Simulation summary

a-InGaZnO<sub>4</sub> at a low density of 5.24 g/cm³, O atom (bonded to 2 Ga and 1 Zn; 2.65 Å from the defect) at interstitial H (charge -1; as a hydroxyl; nearest metals Zn at 2.5 Å, Ga at 2.5 Å, In at 2.6 Å, In at 2.7 Å and Zn at 3.0 Å); r2SCAN (remark: not checked against measurements; a learned potential made the glass; metals trap two of the electrons, and in HSE06 such forms are almost never as stable as charge +1; includes a lasting rearrangement of the glass; without the cell's charged background, about 0.2 eV higher per unit of positive charge; with the core hole its sign may differ); initial-state O 1s binding-energy shift (relative to its element's mean in the defect-free film): -0.15 eV; initial-state O 1s binding-energy shift (relative to the same atom without the defect): -0.09 eV